| Formula | Symmetry | System | Theory | Remark | Energy of the lowest plasmon for the best-conducting or the mean polarisation [eV] |
|---|---|---|---|---|---|
| BaMgBi2 | I4/mmm | - | r2SCAN+rVV10, for the best-conducting or the mean polarisation | - | 1.62 |
| Mg4Pt5ZnGe5 | I-4m2 | - | r2SCAN, for the best-conducting or the mean polarisation | above a zero of ε1 at 2.87 eV that is too damped to count | 17.16 |
| calcium tantalum niobium nitride (Ca2TaNbN4) | No. 166 | - | r2SCAN+rVV10, for the best-conducting or the mean polarisation | - | 1.86 |
| lithium magnesium palladium germanide (Li3MgPd2Ge2) | No. 156 | - | r2SCAN, for the best-conducting or the mean polarisation | above a zero of ε1 at 3.40 eV that is too damped to count | 14.76 |
| Y3AsS2 | No. 166 | - | r2SCAN, for the best-conducting or the mean polarisation | above a zero of ε1 at 2.01 eV that is too damped to count | 16.93 |
| Th3C2Te | No. 164 | wavelength: 633, thickness: 10 | PBEsol, for the best-conducting or the mean polarisation | above a zero of ε1 at 1.06 eV that is too damped to count | 14.77 |
| titanium oxide (Ti4O7) | No. 12 | - | r2SCAN+rVV10, for the best-conducting or the mean polarisation | - | 2.22 |
| TiNbCCl2 | No. 156 | wavelength: 633, thickness: 10 | PBEsol, for the best-conducting or the mean polarisation | - | 22.00 |
| yttrium iridium bromide (Y2IrBr2) | No. 194 | - | r2SCAN, for the best-conducting or the mean polarisation | - | 0.85 |
| Li-Zn-In compound LiZnIn | No. 187 | wavelength: 300, thickness: 10 | PBEsol, for the best-conducting or the mean polarisation | - | 11.15 |
| Y-Pd-Ag compound Y2PdAg | No. 225 | wavelength: 633, thickness: 10 | PBEsol, for the best-conducting or the mean polarisation | above a zero of ε1 at 2.57 eV that is too damped to count | 10.69 |
| half-Heusler MgPtSb | F-43m | - | r2SCAN, for the best-conducting or the mean polarisation | - | 2.15 |
| Heusler MgPd2In | - | - | r2SCAN, for the best-conducting or the mean polarisation | above a zero of ε1 at 2.78 eV that is too damped to count | 11.99 |
| ordered Na0.5Li1.5Hg | No. 191 | - | r2SCAN, for the best-conducting or the mean polarisation | - | 5.57 |
| Ti2O2N | No. 164 | - | r2SCAN+rVV10, for the best-conducting or the mean polarisation | - | 12.61 |
| Mg-Ga-Sn compound Mg5Ga2Sn | No. 123 | - | r2SCAN, for the best-conducting or the mean polarisation | - | 13.04 |
| NaRh2P2 | Amm2 | - | r2SCAN, for the best-conducting or the mean polarisation | - | 18.72 |
| copper antimonide (CuSb2) | No. 205 | - | r2SCAN, for the best-conducting or the mean polarisation | - | 15.96 |
| Li-Mg-Ir compound LiMgIr | No. 194 | wavelength: 633, thickness: 10 | PBEsol, for the best-conducting or the mean polarisation | above a zero of ε1 at 3.01 eV that is too damped to count | 13.93 |
| Ca-Pt-Ga compound CaPt2Ga7 | No. 139 | - | r2SCAN, for the best-conducting or the mean polarisation | - | 14.55 |
| palladium bismuth telluride (Pd2BiTe) | No. 187 | - | r2SCAN+rVV10, for the best-conducting or the mean polarisation | - | 15.32 |
| Li2ScBi | Fm-3m | wavelength: 300, thickness: 10 | PBEsol, for the best-conducting or the mean polarisation | above a zero of ε1 at 2.28 eV that is too damped to count | 13.25 |
| calcium lead antimonide (Ca2Pb5Sb) | No. 123 | - | r2SCAN, for the best-conducting or the mean polarisation | - | 12.82 |
| Sr7Ti9P4O16 | No. 123 | wavelength: 555, thickness: 200 | r2SCAN, for the best-conducting or the mean polarisation | above a zero of ε1 at 1.14 eV that is too damped to count | 13.74 |